We ran r2SCAN on Eu₂Os₃B₅ [C2] and found that its electrons per atom (filled shells, Eu 5d) is 1.6, its band centre from the Fermi level (filled shells, Eu 5d) is -3.25 eV, its electrons per atom (filled shells, Eu 4f) is 6.7, its band centre from the Fermi level (filled shells, Eu 4f) is -0.43 eV, its electrons per atom (filled shells, Os 5d) is 6.8 and its band centre from the Fermi level (filled shells, Os 5d) is -3.59 eV.

When Ba2AgAu3Bi4 [P-4m2] is calculated with r²SCAN+rVV10, the electrons per atom (filled shells, Bi 6s) is 1.9, the band centre from the Fermi level (filled shells, Bi 6s) is -11.13 eV, the electrons per atom (filled shells, Bi 6p) is 3.9 and the band centre from the Fermi level (filled shells, Bi 6p) is -2.95 eV.

When BaZnGa₃ [I4mm] is calculated with r2SCAN, the electrons per atom (filled shells, Ba 5p) is 5.9, the band centre from the Fermi level (filled shells, Ba 5p) is -13.38 eV, the electrons per atom (filled shells, Zn 3d) is 9.9, the band centre from the Fermi level (filled shells, Zn 3d) is -7.41 eV, the electrons per atom (filled shells, Ga 4s) is 1.3 and the band centre from the Fermi level (filled shells, Ga 4s) is -5.93 eV.

We ran r²SCAN+rVV10 on CsAs₂Se₃ [Pnma] and found that its electrons per atom (filled shells, Cs 5p) is 6.0, its band centre from the valence band top (filled shells, Cs 5p) is -8.03 eV, its electrons per atom (filled shells, As 4s) is 1.8, its band centre from the valence band top (filled shells, As 4s) is -10.26 eV, its electrons per atom (filled shells, As 4p) is 2.9 and its electrons per atom (filled shells, Se 4p) is 4.5.

We ran r²SCAN+rVV10 on Na₃PaPu₃Se₈ [R-3m] and found that its electrons per atom (filled shells, Se 4p) is 4.6 and its band centre from the valence band top (filled shells, Se 4p) is -3.09 eV.

When Bi5Cu4S10 [C2/m] is calculated with r2SCAN, the electrons per atom (filled shells, Bi 6s) is 1.9, the band centre from the Fermi level (filled shells, Bi 6s) is -10.56 eV, the electrons per atom (filled shells, Bi 6p) is 2.2, the electrons per atom (filled shells, Cu 3d) is 9.7, the band centre from the Fermi level (filled shells, Cu 3d) is -1.93 eV and the electrons per atom (filled shells, S 3p) is 4.7.

We ran r2SCAN on BaInF₅ [Immm] and found that its electrons per atom (filled shells, Ba 5p) is 5.9, its band centre from the valence band top (filled shells, Ba 5p) is -8.37 eV, its electrons per atom (filled shells, In 5s) is 0.4, its band centre from the valence band top (filled shells, In 5s) is -3.84 eV, its electrons per atom (filled shells, In 5p) is 0.5 and its band centre from the valence band top (filled shells, In 5p) is -2.11 eV.

When AuPa(PO₄)₂ [C2/m] is calculated with r2SCAN, the electrons per atom (filled shells, Au 5d) is 9.5, the band centre from the valence band top (filled shells, Au 5d) is -0.95 eV, the electrons per atom (filled shells, Pa 6d) is 1.6, the band centre from the valence band top (filled shells, Pa 6d) is -5.41 eV, the electrons per atom (filled shells, Pa 5f) is 1.4 and the band centre from the valence band top (filled shells, Pa 5f) is -4.04 eV.

We ran r2SCAN on LaNiRhAl₂ [P4/nmm] and found that its electrons per atom (filled shells, Rh 4d) is 8.5, its band centre from the Fermi level (filled shells, Rh 4d) is -2.67 eV, its electrons per atom (filled shells, Al 3p) is 2.1 and its band centre from the Fermi level (filled shells, Al 3p) is -2.75 eV.

When NaCePu₂S₄ [P2/m] is calculated with r2SCAN, the electrons per atom (filled shells, S 3p) is 4.6 and the band centre from the Fermi level (filled shells, S 3p) is -4.20 eV.

We ran r²SCAN+rVV10 on AgCl₂ [C2/m] and found that its electrons per atom (filled shells, Ag 4d) is 9.5, its band centre from the valence band top (filled shells, Ag 4d) is -3.37 eV, its electrons per atom (filled shells, Cl 3p) is 5.4 and its band centre from the valence band top (filled shells, Cl 3p) is -2.62 eV.

We ran r2SCAN on LaCuGa [P6₃/mmc] and found that its electrons per atom (filled shells, La 5d) is 2.1, its band centre from the Fermi level (filled shells, La 5d) is -2.12 eV, its electrons per atom (filled shells, La 4f) is 0.2, its band centre from the Fermi level (filled shells, La 4f) is -1.33 eV, its electrons per atom (filled shells, Cu 3d) is 9.7 and its band centre from the Fermi level (filled shells, Cu 3d) is -3.07 eV.